Calculated properties

## N1 Si3 Zr5 (P3̄1m, No. 162), V_Zr⁰ (17-fold site), 54-atom supercell, elemental reference states
r2SCAN results
E_f: 4.52 eV

## ordered Hf₀.₈Zr₀.₂Se₁.₆Te₀.₄ (P3m1, No. 156), Te_Se⁰ (site 3 of 8), 45-atom supercell, elemental reference states
rev-vdW-DF2 results
remark: doubtful: it includes the strain energy of another functional's geometry
E_f: 0.79 eV

## Al4AsSb3 (I-42m), neutral As interstitial, 32-atom cell, from the pure elements
PBEsol results
E_f: 2.25 eV

## Zr3MoSi2 (Pmc21), neutral Si vacancy (9-fold site), 24-atom cell, from the pure elements
HSE06 results
remark: doubtful: it includes the strain energy of another functional's geometry
E_f: 3.57 eV

## Lu2Si2O7 (P21/c), neutral Si vacancy, 44-atom cell, from the pure elements
r²SCAN+D3(BJ)-ATM results
remark: doubtful: it includes the strain energy of another functional's geometry
E_f: 15.77 eV

## C3 Cr2 Ta4 (P3m1, No. 156), Crᵢ⁰, 36-atom supercell, elemental reference states
r2SCAN results
E_f: 4.13 eV

## Ag8 Ba3 Ga3 (P1̄, No. 2), V_Ag⁰ (next to 4 Ag, 5 Ba and 1 Ga), 28-atom supercell, elemental reference states
PET-OMat-S (machine-learned potential) results
E_f: 0.41 eV

## ordered Cd₀.₄Zn₀.₆Te (R3m, No. 160), V_Cd⁰ (site 1 of 2), 40-atom supercell, elemental reference states
HSE06 results
remark: doubtful: it includes the strain energy of another functional's geometry
E_f: 3.13 eV

## Ga1 Mg1 Pt2 (P6₃/mmc, No. 194), Mg_Ga⁰, 32-atom supercell, elemental reference states
PET-OMAD-S (machine-learned potential) results
E_f: 0.27 eV

## Cd5Hg2ZnS8 (P1), neutral Hg-on-Cd antisite (site 3 of 5), 32-atom cell, from the pure elements
vdW-DF-cx results
remark: doubtful: it includes the strain energy of another functional's geometry
E_f: 0.74 eV

## Ag5 Y1 (F4̄3m, No. 216), Y_Ag⁰ (6-fold site), Ag-rich environment, 24 atoms per supercell
PET-MAD-S 1.6 (machine-learned potential) results
E_f: 1.56 eV

## Au1 Ga2 Pt1 (P3̄m1, No. 164), Hᵢ⁰, 36-atom supercell, elemental reference states
PBEsol results
E_f: 0.59 eV

## MgLa2Ni4Ge3 (P-4m2), neutral La vacancy, 30-atom cell, from the pure elements
PBEsol results
E_f: 4.25 eV

## As4 Ni3 Pd1 Zr3 (Pm, No. 6), Pd_Ni⁰ (11-fold site), 33-atom supercell, elemental reference states
r²SCAN+rVV10 results
remark: doubtful: it includes the strain energy of another functional's geometry
E_f: -0.16 eV

## RbO8 (P4/mmm), neutral O vacancy, 36-atom cell, O-rich
MACE-MPA-0 (machine-learned potential) results
remark: doubtful: it includes the strain energy of another functional's geometry
E_f: 1.07 eV

## Mg1 Ni4 Sc1 (F4̄3m, No. 216), Mg_Ni⁰, 24-atom supercell, elemental reference states
revTPSS results
remark: doubtful: it includes the strain energy of another functional's geometry
E_f: 1.15 eV

## ordered Cd₀.₆₂₅Hg₀.₃₇₅Se₀.₇₅Te₀.₂₅ (P1, No. 1), V_Te⁰ (next to 2 Cd and 2 Hg), 32-atom supercell, elemental reference states
r2SCAN results
E_f: 1.81 eV

## Ge1 Li2 Ra1 Se4 (I4̄2m, No. 121), V_Se⁰, 32-atom supercell, elemental reference states
PET-MAD-S 1.6 (machine-learned potential) results
E_f: 2.14 eV

## ordered Sc₀.₂₅Al₀.₇₅N (Amm2, No. 38), V_Al⁰ (site 1 of 2), 64-atom supercell, elemental reference states
HSE06 results
E_f: 9.30 eV

## Ga3 Rh4 Sc1 (R3̄m, No. 166), Sc_Rh⁰ (14-fold site), 32-atom supercell, elemental reference states
PBEsol results
E_f: 0.88 eV

## As2 B1 Ga1 (Fmm2, No. 42), As_Ga⁰ (site 2 of 2), 32-atom supercell, elemental reference states
vdW-DF2 results
E_f: 1.63 eV

## Ag1 As4 Cu3 La2 (P4̄m2, No. 115), V_As⁰ (site 1 of 3), 30-atom supercell, elemental reference states
PBEsol results
E_f: 0.78 eV

## Lu1 Pt1 Sn1 (P31m, No. 157), Pt_Sn⁰, 27-atom supercell, elemental reference states
SOGGA11 results
remark: doubtful: it includes the strain energy of another functional's geometry
E_f: 0.38 eV

## Ca1 Pb3 (Pm3̄m, No. 221), Ca_Pb⁰, Ca-rich environment, 32 atoms per supercell
PBEsol results
E_f: -0.79 eV